Relaxed structures from a DFT study of the reaction SiHCl3(g) + H* → SiHCl2* + HCl(g) (exchange with a surface group; the molecule's Si atom gives one of its own H atoms to the leaving group, and takes the surface's) at a surface Sn atom next to Ge on H-covered Ge(001)-2×1

They can include metastable forms and reference structures, such as a clean host or a free molecule. Learned potentials proposed many of the starting structures, and made any amorphous part.

A slab (Cl3Ge111H49SiSn), relaxed in r2SCAN+rVV10 with the first 64 atoms held:
165
Lattice="16.001 0 0 0 16.001 0 0 0 27.5" pbc="T T F"
H 2 0.829 6
H 6 0.829 6
H 10.001 0.829 6
H 14.001 0.829 6
H 2 3.171 6
H 6 3.171 6
H 10.001 3.171 6
H 14.001 3.171 6
H 2 4.829 6
H 6 4.829 6
H 10.001 4.829 6
H 14.001 4.829 6
H 2 7.171 6
H 6 7.171 6
H 10.001 7.171 6
H 14.001 7.171 6
H 2 8.83 6
H 6 8.83 6
H 10.001 8.83 6
H 14.001 8.83 6
H 2 11.172 6
H 6 11.172 6
H 10.001 11.172 6
H 14.001 11.172 6
H 2 12.83 6
H 6 12.83 6
H 10.001 12.83 6
H 14.001 12.83 6
H 2 15.172 6
H 6 15.172 6
H 10.001 15.172 6
H 14.001 15.172 6
Ge 2 2 7
Ge 6 2 7
Ge 10.001 2 7
Ge 14.001 2 7
Ge 2 6 7
Ge 6 6 7
Ge 10.001 6 7
Ge 14.001 6 7
Ge 2 10.001 7
Ge 6 10.001 7
Ge 10.001 10.001 7
Ge 14.001 10.001 7
Ge 2 14.001 7
Ge 6 14.001 7
Ge 10.001 14.001 7
Ge 14.001 14.001 7
Ge 0 2 8.414
Ge 4 2 8.414
Ge 8.001 2 8.414
Ge 12.001 2 8.414
Ge 0 6 8.414
Ge 4 6 8.414
Ge 8.001 6 8.414
Ge 12.001 6 8.414
Ge 0 10.001 8.414
Ge 4 10.001 8.414
Ge 8.001 10.001 8.414
Ge 12.001 10.001 8.414
Ge 0 14.001 8.414
Ge 4 14.001 8.414
Ge 8.001 14.001 8.414
Ge 12.001 14.001 8.414
Ge 4.032 0 9.821
Ge 7.968 0 9.821
Ge 12.036 0.001 9.817
Ge 15.972 0.001 9.82
Ge 4.029 3.998 9.819
Ge 7.973 4.001 9.825
Ge 12.031 4.001 9.824
Ge 15.971 3.999 9.82
Ge 4.034 8.001 9.826
Ge 7.968 8.001 9.825
Ge 12.025 8 9.828
Ge 15.968 8 9.821
Ge 4.029 12.002 9.82
Ge 7.973 12 9.826
Ge 12.029 11.999 9.824
Ge 15.972 12.002 9.82
Ge 2.001 0.001 11.147
Ge 10.005 0.002 11.139
Ge 2 3.999 11.149
Ge 1.999 7.999 11.148
Ge 2 12.001 11.15
Ge 10.004 4.009 11.16
Ge 9.993 8 11.163
Ge 10.002 11.991 11.162
Ge 5.998 -0.001 11.319
Ge 14.003 0.004 11.313
Ge 5.996 3.993 11.312
Ge 14.004 3.997 11.315
Ge 6.003 8.002 11.33
Ge 13.999 7.997 11.318
Ge 5.996 12.007 11.313
Ge 14.003 12.003 11.313
Ge 2.002 1.999 12.513
Ge 10.004 1.997 12.507
Ge 1.998 6 12.511
Ge 9.996 6.007 12.538
Ge 1.997 9.999 12.51
Ge 9.993 9.992 12.542
Ge 2.002 14.003 12.51
Ge 10.005 14.007 12.504
Ge 6 1.997 12.782
Ge 14.004 1.999 12.779
Ge 5.989 5.986 12.775
Ge 14.003 5.993 12.778
Ge 5.989 10.017 12.781
Ge 14.003 10.003 12.77
Ge 5.999 14.003 12.782
Ge 14.004 14.007 12.77
Ge 0.119 2 14.071
Ge 3.883 1.998 14.074
Ge 8.122 1.977 14.064
Ge 11.886 1.997 14.067
Ge 8.09 5.934 14.074
Ge 0.117 5.999 14.071
Ge 3.878 5.998 14.071
Ge 11.896 5.998 14.081
Ge 0.112 9.997 14.064
Ge 3.876 10.002 14.075
Ge 11.901 9.997 14.075
Ge 8.09 10.068 14.087
Ge 0.114 14.007 14.063
Ge 3.881 14.003 14.074
Ge 8.123 14.027 14.061
Ge 11.891 14.009 14.059
Ge 0.751 0 15.332
Ge 3.246 -0.001 15.337
Ge 8.76 0 15.335
Ge 11.255 0 15.332
Ge 0.751 3.999 15.333
Ge 3.246 3.999 15.334
Ge 8.754 3.956 15.329
Ge 11.251 3.992 15.333
Ge 0.75 8.001 15.331
Ge 3.248 7.999 15.334
Ge 0.73 12.002 15.318
Ge 3.218 12.004 15.319
Ge 11.272 12.009 15.319
Ge 8.782 12.052 15.316
Ge 11.393 8 15.393
Sn 8.728 7.995 15.545
H 0.213 3.998 16.774
H 3.782 4.002 16.776
H 8.217 3.964 16.77
H 11.782 3.984 16.777
H 0.213 8.002 16.773
H 3.787 7.997 16.775
H 12.078 8.001 16.769
H 0.203 12.002 16.763
H 3.708 12.011 16.774
H 11.793 12.02 16.767
H 8.291 12.063 16.771
H 0.21 15.997 16.773
H 3.782 15.998 16.779
H 8.216 15.997 16.774
H 11.796 15.998 16.772
H 6.057 10.593 16.924
H 8.106 7.972 17.148
Si 6.021 11.045 18.321
Cl 5.957 13.077 18.401
Cl 4.377 10.276 19.234
Cl 7.681 10.392 19.295

A slab (Cl3Ge111H49SiSn), relaxed in r2SCAN+rVV10 with the first 64 atoms held:
165
Lattice="16.001 0 0 0 16.001 0 0 0 27.5" pbc="T T F"
H 2 0.829 6
H 6 0.829 6
H 10.001 0.829 6
H 14.001 0.829 6
H 2 3.171 6
H 6 3.171 6
H 10.001 3.171 6
H 14.001 3.171 6
H 2 4.829 6
H 6 4.829 6
H 10.001 4.829 6
H 14.001 4.829 6
H 2 7.171 6
H 6 7.171 6
H 10.001 7.171 6
H 14.001 7.171 6
H 2 8.83 6
H 6 8.83 6
H 10.001 8.83 6
H 14.001 8.83 6
H 2 11.172 6
H 6 11.172 6
H 10.001 11.172 6
H 14.001 11.172 6
H 2 12.83 6
H 6 12.83 6
H 10.001 12.83 6
H 14.001 12.83 6
H 2 15.172 6
H 6 15.172 6
H 10.001 15.172 6
H 14.001 15.172 6
Ge 2 2 7
Ge 6 2 7
Ge 10.001 2 7
Ge 14.001 2 7
Ge 2 6 7
Ge 6 6 7
Ge 10.001 6 7
Ge 14.001 6 7
Ge 2 10.001 7
Ge 6 10.001 7
Ge 10.001 10.001 7
Ge 14.001 10.001 7
Ge 2 14.001 7
Ge 6 14.001 7
Ge 10.001 14.001 7
Ge 14.001 14.001 7
Ge 0 2 8.414
Ge 4 2 8.414
Ge 8.001 2 8.414
Ge 12.001 2 8.414
Ge 0 6 8.414
Ge 4 6 8.414
Ge 8.001 6 8.414
Ge 12.001 6 8.414
Ge 0 10.001 8.414
Ge 4 10.001 8.414
Ge 8.001 10.001 8.414
Ge 12.001 10.001 8.414
Ge 0 14.001 8.414
Ge 4 14.001 8.414
Ge 8.001 14.001 8.414
Ge 12.001 14.001 8.414
Ge 4.032 0 9.821
Ge 7.969 0 9.822
Ge 12.035 0 9.818
Ge 15.971 0 9.82
Ge 4.033 3.999 9.821
Ge 7.971 4.002 9.827
Ge 12.027 4 9.82
Ge 15.974 3.998 9.816
Ge 4.035 8 9.828
Ge 7.968 8.001 9.828
Ge 12.024 8 9.828
Ge 15.97 8.001 9.822
Ge 4.033 12.002 9.821
Ge 7.971 11.999 9.827
Ge 12.028 12.001 9.82
Ge 15.974 12.003 9.817
Ge 2.001 0 11.147
Ge 10.004 0 11.141
Ge 2.002 3.999 11.146
Ge 2.002 12.002 11.146
Ge 10.002 4.01 11.159
Ge 2.001 8.001 11.15
Ge 9.992 8 11.166
Ge 10.002 11.991 11.159
Ge 5.999 0 11.32
Ge 14.002 0 11.315
Ge 5.997 4 11.322
Ge 14.004 3.989 11.301
Ge 6.003 8 11.335
Ge 13.999 8.001 11.315
Ge 5.997 12.001 11.322
Ge 14.004 12.012 11.301
Ge 2.001 2 12.509
Ge 10.004 1.998 12.505
Ge 2.001 5.997 12.51
Ge 9.992 6.005 12.541
Ge 2.001 10.004 12.511
Ge 9.993 9.995 12.54
Ge 2.001 14.001 12.509
Ge 10.005 14.003 12.505
Ge 6 1.998 12.784
Ge 14.003 1.999 12.773
Ge 5.991 5.992 12.795
Ge 14.003 5.981 12.752
Ge 5.991 10.009 12.795
Ge 14.004 10.02 12.752
Ge 6 14.002 12.783
Ge 14.003 14.003 12.773
Ge 0.104 5.989 14.049
Ge 0.104 10.012 14.05
Ge 0.116 1.999 14.065
Ge 3.88 2 14.072
Ge 8.124 1.979 14.064
Ge 11.887 1.998 14.063
Ge 8.097 5.937 14.098
Ge 3.872 5.999 14.086
Ge 11.911 5.989 14.06
Ge 3.871 10.002 14.087
Ge 11.912 10.012 14.06
Ge 8.098 10.063 14.096
Ge 0.116 14.003 14.065
Ge 3.88 14.002 14.071
Ge 8.124 14.021 14.064
Ge 11.888 14.004 14.063
Ge 0.748 0 15.328
Ge 3.244 0 15.331
Ge 8.763 0 15.331
Ge 11.257 0 15.328
Ge 0.741 3.999 15.327
Ge 3.235 3.995 15.338
Ge 8.763 3.951 15.337
Ge 11.26 3.995 15.329
Ge 0.702 8 15.297
Ge 3.187 8 15.32
Ge 0.74 12.002 15.326
Ge 3.235 12.008 15.337
Ge 8.764 12.047 15.337
Ge 11.261 12.006 15.328
Ge 11.449 8 15.357
Sn 8.802 8.001 15.54
H 0.174 7.999 16.742
H 12.137 8.002 16.733
H 0.211 -0.001 16.769
H 3.776 0 16.775
H 8.224 -0.001 16.771
H 11.796 0.001 16.769
H 8.233 3.95 16.781
H 0.199 4.002 16.766
H 3.761 3.985 16.783
H 11.797 3.989 16.771
H 3.623 7.999 16.791
H 0.199 11.998 16.767
H 3.76 12.022 16.783
H 8.235 12.047 16.781
H 11.798 12.013 16.77
H 8.359 8.001 17.195
Cl 5.88 9.689 17.717
Cl 5.884 6.328 17.754
Si 5.799 8.021 18.882
H 4.54 8.026 19.632
Cl 7.361 8.037 20.177

A slab (Cl3Ge111H49SiSn), relaxed in r2SCAN+rVV10 with the first 64 atoms held:
165
Lattice="16.001 0 0 0 16.001 0 0 0 27.5" pbc="T T F"
H 2 0.829 6
H 6 0.829 6
H 10.001 0.829 6
H 14.001 0.829 6
H 2 3.171 6
H 6 3.171 6
H 10.001 3.171 6
H 14.001 3.171 6
H 2 4.829 6
H 6 4.829 6
H 10.001 4.829 6
H 14.001 4.829 6
H 2 7.171 6
H 6 7.171 6
H 10.001 7.171 6
H 14.001 7.171 6
H 2 8.83 6
H 6 8.83 6
H 10.001 8.83 6
H 14.001 8.83 6
H 2 11.172 6
H 6 11.172 6
H 10.001 11.172 6
H 14.001 11.172 6
H 2 12.83 6
H 6 12.83 6
H 10.001 12.83 6
H 14.001 12.83 6
H 2 15.172 6
H 6 15.172 6
H 10.001 15.172 6
H 14.001 15.172 6
Ge 2 2 7
Ge 6 2 7
Ge 10.001 2 7
Ge 14.001 2 7
Ge 2 6 7
Ge 6 6 7
Ge 10.001 6 7
Ge 14.001 6 7
Ge 2 10.001 7
Ge 6 10.001 7
Ge 10.001 10.001 7
Ge 14.001 10.001 7
Ge 2 14.001 7
Ge 6 14.001 7
Ge 10.001 14.001 7
Ge 14.001 14.001 7
Ge 0 2 8.414
Ge 4 2 8.414
Ge 8.001 2 8.414
Ge 12.001 2 8.414
Ge 0 6 8.414
Ge 4 6 8.414
Ge 8.001 6 8.414
Ge 12.001 6 8.414
Ge 0 10.001 8.414
Ge 4 10.001 8.414
Ge 8.001 10.001 8.414
Ge 12.001 10.001 8.414
Ge 0 14.001 8.414
Ge 4 14.001 8.414
Ge 8.001 14.001 8.414
Ge 12.001 14.001 8.414
Ge 4.032 0 9.821
Ge 7.97 0 9.822
Ge 12.035 0 9.819
Ge 15.971 0 9.822
Ge 4.029 3.998 9.819
Ge 7.973 4.001 9.824
Ge 12.031 4 9.823
Ge 15.971 3.999 9.82
Ge 4.033 8 9.825
Ge 7.969 8.001 9.825
Ge 12.026 8 9.829
Ge 15.967 8.001 9.823
Ge 4.029 12.003 9.819
Ge 7.973 12 9.824
Ge 12.031 12 9.823
Ge 15.971 12.002 9.82
Ge 2.001 0 11.149
Ge 10.005 0 11.143
Ge 2 3.999 11.148
Ge 1.999 8 11.149
Ge 2 12.001 11.148
Ge 10.003 4.008 11.158
Ge 9.993 8.001 11.163
Ge 10.004 11.993 11.158
Ge 5.999 0 11.318
Ge 14.003 0 11.319
Ge 5.996 3.993 11.311
Ge 14.003 3.997 11.314
Ge 6.003 8.001 11.327
Ge 13.999 8 11.323
Ge 5.996 12.008 11.311
Ge 14.004 12.004 11.314
Ge 2.001 2 12.512
Ge 10.005 1.998 12.508
Ge 1.997 5.999 12.511
Ge 9.995 6.005 12.536
Ge 1.997 10.001 12.511
Ge 9.995 9.996 12.536
Ge 2.001 14.001 12.512
Ge 10.004 14.003 12.508
Ge 6 1.998 12.781
Ge 14.003 2 12.78
Ge 5.989 5.985 12.773
Ge 14.003 5.992 12.777
Ge 5.989 10.016 12.774
Ge 14.003 10.009 12.777
Ge 6 14.003 12.781
Ge 14.003 14.001 12.78
Ge 0.118 2 14.07
Ge 3.883 1.999 14.072
Ge 8.122 1.98 14.064
Ge 11.886 1.998 14.069
Ge 8.09 5.931 14.073
Ge 0.116 5.998 14.07
Ge 3.878 5.997 14.07
Ge 11.895 5.997 14.078
Ge 0.116 10.003 14.07
Ge 3.878 10.004 14.07
Ge 11.896 10.003 14.079
Ge 8.09 10.071 14.073
Ge 0.118 14.001 14.07
Ge 3.883 14.001 14.072
Ge 8.122 14.022 14.064
Ge 11.886 14.002 14.069
Ge 0.752 0 15.332
Ge 3.247 0 15.332
Ge 8.759 0 15.332
Ge 11.253 0 15.332
Ge 0.75 3.999 15.333
Ge 3.245 3.998 15.333
Ge 8.755 3.957 15.334
Ge 11.251 3.995 15.336
Ge 0.75 8 15.329
Ge 3.247 8 15.328
Ge 0.751 12.002 15.332
Ge 3.246 12.002 15.333
Ge 8.755 12.045 15.334
Ge 11.251 12.007 15.336
Ge 11.399 8 15.388
Sn 8.731 8.001 15.527
H 0.215 -0.001 16.773
H 3.783 0 16.775
H 8.216 0 16.771
H 11.791 0 16.774
H 0.214 3.999 16.774
H 3.783 4.002 16.775
H 8.215 3.966 16.774
H 11.785 3.985 16.78
H 0.216 8 16.771
H 3.785 8.001 16.77
H 12.104 7.998 16.751
H 0.213 12.001 16.774
H 3.783 12 16.775
H 8.213 12.035 16.774
H 11.785 12.019 16.779
H 8.064 8.002 17.114
Cl 10.334 9.694 18.827
Cl 10.313 6.358 18.87
H 8.136 8.052 19.698
Si 9.599 8.043 19.761
Cl 10.195 8.064 21.702

A slab (Cl2Ge111H48SiSn), relaxed in r2SCAN+rVV10 with the first 64 atoms held:
163
Lattice="16.001 0 0 0 16.001 0 0 0 27.5" pbc="T T F"
H 2 0.829 6
H 6 0.829 6
H 10.001 0.829 6
H 14.001 0.829 6
H 2 3.171 6
H 6 3.171 6
H 10.001 3.171 6
H 14.001 3.171 6
H 2 4.829 6
H 6 4.829 6
H 10.001 4.829 6
H 14.001 4.829 6
H 2 7.171 6
H 6 7.171 6
H 10.001 7.171 6
H 14.001 7.171 6
H 2 8.83 6
H 6 8.83 6
H 10.001 8.83 6
H 14.001 8.83 6
H 2 11.172 6
H 6 11.172 6
H 10.001 11.172 6
H 14.001 11.172 6
H 2 12.83 6
H 6 12.83 6
H 10.001 12.83 6
H 14.001 12.83 6
H 2 15.172 6
H 6 15.172 6
H 10.001 15.172 6
H 14.001 15.172 6
Ge 2 2 7
Ge 6 2 7
Ge 10.001 2 7
Ge 14.001 2 7
Ge 2 6 7
Ge 6 6 7
Ge 10.001 6 7
Ge 14.001 6 7
Ge 2 10.001 7
Ge 6 10.001 7
Ge 10.001 10.001 7
Ge 14.001 10.001 7
Ge 2 14.001 7
Ge 6 14.001 7
Ge 10.001 14.001 7
Ge 14.001 14.001 7
Ge 0 2 8.414
Ge 4 2 8.414
Ge 8.001 2 8.414
Ge 12.001 2 8.414
Ge 0 6 8.414
Ge 4 6 8.414
Ge 8.001 6 8.414
Ge 12.001 6 8.414
Ge 0 10.001 8.414
Ge 4 10.001 8.414
Ge 8.001 10.001 8.414
Ge 12.001 10.001 8.414
Ge 0 14.001 8.414
Ge 4 14.001 8.414
Ge 8.001 14.001 8.414
Ge 12.001 14.001 8.414
Ge 4.031 0 9.821
Ge 7.969 0 9.821
Ge 12.037 0 9.819
Ge 15.972 0 9.822
Ge 4.028 3.998 9.819
Ge 7.971 4.002 9.825
Ge 12.032 4 9.821
Ge 15.972 4 9.821
Ge 4.032 8 9.825
Ge 7.967 8.001 9.825
Ge 12.028 8.001 9.827
Ge 15.969 8.001 9.824
Ge 4.028 12.003 9.818
Ge 7.972 11.999 9.825
Ge 12.032 12.001 9.821
Ge 15.972 12.001 9.821
Ge 10.005 0 11.14
Ge 2.001 12 11.15
Ge 2.001 0 11.15
Ge 2.001 4.001 11.15
Ge 10.005 4.006 11.155
Ge 2 8.001 11.153
Ge 9.995 8.001 11.159
Ge 10.005 11.995 11.155
Ge 5.998 0 11.318
Ge 14.004 0 11.317
Ge 5.993 3.994 11.313
Ge 14.003 3.996 11.314
Ge 6 8.001 11.328
Ge 13.999 8.001 11.322
Ge 5.994 12.007 11.313
Ge 14.003 12.005 11.314
Ge 2.002 2.001 12.513
Ge 10.005 1.997 12.506
Ge 2.002 6 12.516
Ge 9.999 6.004 12.53
Ge 2.001 10.002 12.515
Ge 9.997 9.997 12.531
Ge 2.002 14.001 12.513
Ge 10.006 14.005 12.505
Ge 5.998 1.997 12.781
Ge 14.005 1.999 12.779
Ge 5.981 5.987 12.777
Ge 14.004 5.992 12.776
Ge 5.981 10.014 12.777
Ge 14.004 10.009 12.776
Ge 5.998 14.004 12.78
Ge 14.005 14.002 12.779
Ge 0.12 2 14.072
Ge 3.882 2.001 14.075
Ge 8.121 1.979 14.06
Ge 11.887 1.996 14.065
Ge 8.091 5.924 14.058
Ge 0.115 5.997 14.069
Ge 3.877 6.001 14.085
Ge 11.895 5.992 14.077
Ge 0.115 10.005 14.068
Ge 3.876 10 14.085
Ge 11.894 10.009 14.077
Ge 8.09 10.075 14.06
Ge 0.12 14.001 14.071
Ge 3.882 14 14.075
Ge 8.122 14.022 14.058
Ge 11.887 14.005 14.065
Ge 0.752 0 15.332
Ge 3.248 0 15.334
Ge 8.758 -0.001 15.329
Ge 11.252 0 15.331
Ge 0.751 4 15.335
Ge 3.247 3.998 15.341
Ge 8.753 3.955 15.328
Ge 11.248 3.99 15.332
Ge 0.74 8.001 15.324
Ge 3.233 8.001 15.343
Ge 0.751 12.002 15.334
Ge 3.246 12.003 15.341
Ge 8.753 12.046 15.327
Ge 11.248 12.012 15.331
Ge 11.398 8.001 15.387
Sn 8.729 7.999 15.51
H 3.782 0 16.777
H 11.79 0 16.772
H 0.209 3.999 16.775
H 3.781 3.996 16.784
H 8.221 3.961 16.77
H 11.78 3.986 16.776
H 0.2 8.001 16.765
H 3.733 8.001 16.792
H 12.053 8.001 16.779
H 0.209 12.002 16.774
H 3.778 12.008 16.784
H 8.221 12.043 16.768
H 11.779 12.016 16.776
H 0.216 15.999 16.774
H 8.216 15.999 16.768
Si 7.429 8.004 17.735
Cl 6.222 6.332 17.779
Cl 6.219 9.673 17.764
H 8.195 8.009 19
